DFT results

- monoclinic HfO2 in P21/c: GGA-PBEsol distance between Hf and its nearest O neighbour 2.03 Å, Hf–O stretching force constant for the nearest O atom 7.2 eV/Å², d(Hf–O) for the 2nd closest O atom 2.04 Å, Hf–O stretching force constant for the 2nd nearest O atom 6.7 eV/Å², 3rd to 4th shortest Hf–O interatomic distance 2.13 Å, Hf–O bond-stretching force constant k (3rd–4th closest O atoms) 4.1 eV/Å²
- free-standing (001) slab of polar orthorhombic (Pca21) HfO₂ with 6 cation layers, polar axis c, 1×2 cell, with 2 × (OH⁻ added on the positive face and H⁺ added on the negative face), doped with 1 Ta for Hf and 1 N for O per 52 Å² cell, dopants in the outermost cation layer at the polarization's negative face: LDA on r2SCAN+rVV10 geometries (remark: not checked against measurements; includes a lasting rearrangement of the host) solution energy (taking up monoclinic TaON and giving off monoclinic HfO2) -0.488 eV per Ta
- α-quartz SiO2 in P3221, Ag on Si's site: HSE (remark: less sure for a partly filled d or f shell; the host's gap may be too narrow) (+2/0) defect level above the top of the valence band 1.54 eV, (+2/0) defect level below the bottom of the conduction band 6.29 eV, acceptor ionization energy (0/-1) 2.41 eV, (0/-1) defect level below the bottom of the conduction band 5.41 eV, (-1/-2) defect level above the top of the valence band 4.37 eV, (-1/-2) defect level below the bottom of the conduction band 3.46 eV
- MoO₂F₂* + Zn* -> MoO₂F* + ZnF* on Mo (110): RPBE//rev-vdW-DF2 (remark: the saddle is only one stage's, and another may be higher; a lower path, on which other bonds change too, may exist; the barrier may be too low, as DFT didn't follow the whole path; DFT didn't follow the whole path) E_act vs. separately adsorbed reactants 0.66 eV
- amorphous InGaZnO4, O atom (bonded to 3 In; 3.21 Å from the defect) at an O vacancy holding one H (charge -1; as H on metal; the missing O was bonded to 3 In and 1 Zn; nearest metals Zn at 1.6 Å, In at 2.0 Å, In at 2.3 Å, In at 2.5 Å and Ga at 3.6 Å): HSE06 on r2SCAN geometries (remark: such values missed their lab check; a learned potential made the glass; metals trap two of the electrons, and in HSE06 such forms are almost never as stable as charge +1) NQCC C_Q for ¹⁷O 5.25 MHz
- an O vacancy near the interface of SiO2 on the polar faces of GaN, 5.8 Å into the amorphous SiO2 from interface 1, the Ga face, (0001), of GaN against SiO2, at a site bonded to 2 Si: HISS (remark: one site in one model; a metastable level in HSE06; includes a wider rearrangement of the stack; not converged with the cell's size; the same calculation in HSE06 missed its lab check) thermodynamic charge transition level ε(+2/+1) referenced to the GaN valence band maximum 3.71 eV, thermodynamic charge transition level ε(+1/0) referenced to the GaN valence band maximum 1.83 eV
- bare RuAl(110), O atom (bonded to C and Si, and to Ru of the surface) of intact adsorbed Si(OEt)4, coverage 1.00 per nm²: PBEsol ΔSCF on r2SCAN+rVV10 geometries (remark: not checked against measurements; at best metastable, as a reacted form is lower) core-level O 1s binding-energy shift (relative to O bonded to C and Si in gaseous Si(OEt)4, after adding the adsorbate-free surface's work function) -0.80 eV
- Si(111) terminated with one H per outermost Si atom, etch step (*Si)GeI3 + HCl(g) → *SiH + GeI3Cl(g) (HCl breaking the last Ge-Si back bond), 1.15 nm² surface cell: HSE06-D3(BJ)//r2SCAN+rVV10 with a ωB97M-V cluster correction (remark: r2SCAN+rVV10 missed its lab check on barriers; a lower path may exist) Ea from the adsorbed state 2.85 eV, relative energy of the transition state, with the separated reactants as zero 2.61 eV, ETS − E_products(ads) 2.61 eV, max_(i<j) (Ej − Ei) along the reaction path, including desorption 2.85 eV
- reaction 5 TaF5(g) + 37/8 Si2Cl6(g) + 111/8 H2(g) → Ta5Si3(s) + 25/4 SiF4(g) + 111/4 HCl(g): RPBE//rev-vdW-DF2 (remark: this method missed its lab check, putting depositions too far uphill) reaction energy (electronic) 11.06 eV, ΔG at 200 °C with each gas at 1 bar 4.44 eV, ΔG at 300 °C with each gas at 1 bar 3.06 eV, ΔG at 400 °C with each gas at 1 bar 1.70 eV
- anatase cell of 8 TiO₂ units in which lutetium replaces 1 of the titanium atoms and fluorine replaces 1 of the oxygen atoms, lowest arrangement found, stress-free, space group Cmm2: r2SCAN+rVV10 (remark: not checked against measurements; 4f levels left out) proportion of the valence band edge derived from oxygen states 0.94, Ti contribution to the conduction band minimum 0.98
- gallium nitride GaN, V_N-Sn_Ga, in the q = 0 charge state: r²SCAN (remark: the vacancy's electrons may be shared out unevenly) q_Bader(Ga) for one atom 3.1 Å from the defect center 1.60 e, q_Bader(N) for one atom 3.2 Å from the defect center -1.59 e, 2-atom average of the Ga net atomic charge (Bader) at 3.4 Å from the defect center 1.61 e, q_Bader(N) for one atom 3.5 Å from the defect center -1.61 e, q_Bader(N) for one atom 3.6 Å from the defect center -1.59 e, q_Bader(N) for one atom 3.7 Å from the defect center -1.59 e
- gas-phase dissociative ionization e⁻ + AsHPh → AsPh⁺ + H + 2 e⁻: B2GP-PLYP-D3(BJ)//ωB97X-D3(BJ) (remark: not checked against measurements) thermodynamic threshold energy at 0 K 10.42 eV
- CH₃CCH(ads) on the mixed Mo–Si termination of tetragonal MoSi₂(110): rev-vdW-DF2 (remark: this method missed its lab check) energy of adsorption (negative = exothermic) -2.97 eV, ΔE_form (ref. CH₄(g) and H₂(g)) 1.87 eV
- Mg at the coincidence interface of Al(111) with Ti-terminated TiN(111), one solute atom per 0.90 nm², matched at 13:12 surface cells, rotated by 16.1°, TiN strained by -1.7% and -1.7%: r²SCAN (remark: not checked against measurements; an idealized interface, with no sites tried inside the TiN; the fracture surfaces are metastable; the conductor would break within itself first) ΔE_seg (free surface) for a solute moving from a bulk Al substitutional site onto the Al fracture surface, negative if bound -0.92 eV
- clean (100) surface of TiN, Mo atom (in ClMoO2; bonded to 2 O and Cl, and to N and Ti of the surface) of the adsorbed product of the step MoO2Cl2 → MoO2Cl* + Cl*, adsorbate coverage of 0.86 per nm²: r2SCAN ΔSCF on r2SCAN+rVV10 geometries (remark: its lab check passed, but had no case like this; its calibration, in a metal, may not carry over; the product may have lower forms; less sure for a transition metal in a compound) Mo 3d5/2 core-level binding energy (CLBE, Fermi-level reference, aligned to one measured peak) 229.02 eV
- Ru (0001), bare, reaction Ru(EtCp)2 → C14H17Ru* + H* (by C-H scission; Ru(EtCp)2 = bis(ethylcyclopentadienyl)ruthenium) at a full inhibitor layer of pentanenitrile (bound by BuCN → C5H8N* + ½ H2; 2.5 per nm²), less one molecule per cell,, 1.57 nm² supercell, gas pressure 10 Pa: transition-state theory on rev-vdW-DF2//r2SCAN+rVV10 (remark: not checked against measurements; with estimated vibrations) Arrhenius Ea of the reaction from the adsorbed state at 250 °C 0.91 eV, log10 of the forward rate constant from the adsorbed state (s⁻¹) at 250 °C 4.3, decadic logarithm of the reverse reaction rate constant, k in s⁻¹, at 250 °C 5.6, log10 of the reactive sticking coefficient at 250 °C -4.4
- initially bare Cu(111), then modified (added Cl: 1.5 per nm²), recoil ejection of CuCl from the surface, kick along the outward normal to the group CuCl as a whole with ligands that it shared with its neighbours, which has 9 Cu-Cu and 2 Cl-Cu bonds to the surface and whose Cu lies 1.84 Å below the highest atom, 0.66 nm² cell at 0 K: r²SCAN (remark: this method missed its lab check on differences between elements' cohesive energies) energy required to fully detach neutral CuCl without re-optimisation of either fragment 4.90 eV
- adlayer of Cp on Ni-terminated δ-Ni2Si(100) (axes b < a < c), surface cell area 1.05 nm²: r2SCAN+rVV10//rev-vdW-DF2 (remark: not checked against measurements) ΔEf per adsorbate at 1.0 nm^-2 vs. CH₄(g) and H₂(g), mean 5.06 eV, ΔEf per adsorbate at 1.9 nm^-2 vs. CH₄(g) and H₂(g), mean 5.08 eV, ΔEf per adsorbate at 2.9 nm^-2 vs. CH₄(g) and H₂(g), mean 5.58 eV, ΔEf per adsorbate at 3.8 nm^-2 vs. CH₄(g) and H₂(g), mean 5.85 eV
- NiCp(NO) adsorbed on Ni(111): rev-vdW-DF2 intra-adsorbate N–O bond length 1.30 Å
- gas-phase dissociative ionization e⁻ + SiF3(NEt2) → SiF2(NEt2) + F⁺ + 2 e⁻: r2SCAN-D4//ωB97X-D3(BJ) (remark: not checked against measurements) thermodynamic threshold energy at 0 K 24.33 eV
- (110) MgO/BeO superlattice in the rock-salt structure, 1:1 cation-layer sequence, relaxed to zero stress, P21, apc ≤ bpc: r2SCAN+rVV10 (remark: this method missed its lab check; the rock-salt cell is probably only metastable) polar soft-mode frequency ωSM along a 236 cm⁻¹, soft-mode frequency along the b axis 330 cm⁻¹, frequency of the soft mode polarized along c 414 cm⁻¹, soft-mode dielectric strength normalised to the sum over all polar phonons (E ∥ a) 0.13, soft-mode dielectric strength normalised to the sum over all polar phonons (E ∥ b) 0.13, fraction of the c-axis ionic permittivity due to the soft mode 0.54
- rock-salt TiC in Fm3̄m, Pd_Ti: r²SCAN (remark: not checked against measurements) relaxation volume 0.9 Å^3, strain derivative of the formation energy under tensile biaxial strain in the (001) plane -22 meV/%, slope of defect formation energy vs. axial tensile strain, uniaxial stress in the [100] direction -9 meV/%
- gallium phosphide GaP, Au_Ga, total magnetic moment 3 μB for q = +1 and 2 μB for q = 0: HSE (remark: the spin is unsure) mass-weighted lattice relaxation ΔQ between the +1 and 0 charge states 2.55 amu^½ Å, largest atom displacement on changing charge state, +1/0 0.12 Å
- indium arsenide InAs, Taᵢ: DD-RSH-CAM (remark: a lower state may be missing; this method missed its lab check) highest stable charge state 4 e, lower end of the stable charge-state range 0.00 e